DFT results

| Compound | Space group | Case | Theory | Remark | Result | lab value |
|---|---|---|---|---|---|---|
| Ba4CaAg | P4/mmm | (110) surface plane, 5.8 Å film | HSE06 | - | DOS within ~0.2 eV of EF 1.111 states/eV per atom | - |
| SrTiO3 | Imma | Ni substituting for Ti, 1 in 6 | DD-r2SCANH | - | calculated largest gap near EF 2.337 eV; calculated electronic gap between occupied and empty levels 2.337 eV | undoped SrTiO3 (perovskite, Pm-3m): band gap 3.27 eV |
| CaC2-III | C2/m | silicon substituting for carbon (SiC) (4-fold site), 1 in 48 | HSE06 | - | calculated largest gap near EF 2.154 eV; calculated electronic gap between occupied and empty levels 2.154 eV | - |
| Pd2InF8 | C2/m | neutral hydrogen interstitial (H_{i}), 33-atom cell | r2SCAN | doubtful: the average over energy may be far from the value at the Fermi level itself, and can even change the other way | DOS within ~0.4 eV of EF 0.211 states/eV per atom | - |
| NbCoAl | Pnma | (100) surface plane, 12.1 Å film | r2SCAN+rVV10 | - | γ_surf 2.8 J/m^2 | - |
| Bi3O4I | P4/mmm | - | HSE06 | - | unit-cell edge length a 3.964 Å; unit-cell edge length c 9.746 Å; volumetric mass density 8.866 g/cc; mean nearest-neighbour (NN) spacing 2.450 Å; avg. distance from I to its 20 NNs 3.828 Å | - |
| CdI2 | - | Zn substituting for Cd in a sheet, 1 in 16 | r2SCAN | - | ionization energy 6.7 eV | - |
| Co5Pt2 | C2/m | (001) surface plane, 11.4 Å film | HSEsol | - | DOS within ~0.2 eV of EF 0.287 states/eV per atom; spin polarization ratio near the Fermi energy -28.72 %; largest local magnetic moment (spin contribution) 2.342 Bohr magnetons | - |
| MgZn2Se2Te | Cm | (010) surface plane, 8.3 Å film | PBEsol | - | ionization energy 5.7 eV | - |
| ordered Hg0.25Zn0.75S0.75Se0.25 | P3m1 | - | r2SCAN | - | unit-cell edge length a 3.934 Å; unit-cell edge length c 26.08 Å | - |
| ScHfCu | - | (100)-oriented film, about 8 Å thick, with Li for the outermost Cu | PBEsol | doubtful | net magnetic moment μ 0.1 μB/atom | - |
| ZrNbTaAu2 | Cmcm | - | r2SCAN+SOC | - | DOS within ~0.4 eV of EF 0.689 states/eV per atom | - |
| ordered Sn0.5Ge0.5Te | C2 | neutral missing tin atom (VSn) (site 3 of 3), 36-atom cell, from the pure elements | optB88-vdW | doubtful: it includes the strain energy of another functional's geometry | defect formation enthalpy ΔHf 1.0 eV | - |
| MgSc2Sn2 | P4/mbm | neutral scandium antisite on the tin site (ScSn), 30-atom cell, from the pure elements | r2SCAN | - | defect formation enthalpy ΔHf 2.4 eV | - |
| chalcopyrite CuInS2 | I-42d | chromium substituting for indium (CrIn), 1 in 8 | r2SCAN | - | net μ_spin per cell 3 Bohr magnetons; largest local magnetic moment (spin contribution) 3.177 Bohr magnetons | - |
| Li2CaGe | Fm-3m | (110) surface, 6.9 Å film | r2SCAN+D3(BJ)-ATM | - | DOS within ~0.2 eV of EF 0.163 states/eV per atom | - |
| RhNi3Se8 | P-3m1 | - | rVV10 | - | bulk modulus B 59 GPa | - |
| TiNb2Mo3 | Amm2 | - | PBEsol | - | calculated band gap 0.0 eV | - |
| CsCrP2S7 | C2 | - | DD-RSH-CAM | - | calculated largest gap near EF 3.779 eV; calculated electronic gap between occupied and empty levels 3.779 eV; largest local magnetic moment (spin contribution) 3.022 Bohr magnetons | - |
| Cu2NiGeS4 | Fmm2 | - | optPBE-vdW | doubtful | largest local magnetic moment (spin contribution) 0.337 Bohr magnetons | - |
| SrVNiAs2 | I-4m2 | Pt substituting for Ni, 1 in 5 | r2SCAN | - | DOS within ~0.4 eV of EF 0.473 states/eV per atom; spin polarization ratio near the Fermi energy 36.71 %; net μ_spin per cell 6.205 Bohr magnetons; largest local magnetic moment (spin contribution) 1.611 Bohr magnetons | - |
| CsSiTe3 | Cc | phosphorus substituting for silicon (PSi) (site 1 of 2), 1 in 8 | r2SCAN | doubtful | net μ_spin per cell 0.333 Bohr magnetons; largest local magnetic moment (spin contribution) 0.071 Bohr magnetons | - |
| InGa7PSb7 | Cm | neutral Sb interstitial, 32-atom cell | MS0 | - | calculated electronic gap between occupied and empty levels 0.000 eV | - |
| NH4At | P-43m | (110) surface plane, 12.3 Å film | r2SCAN+D3(BJ) | - | γ_surf 0.2 J/m^2 | - |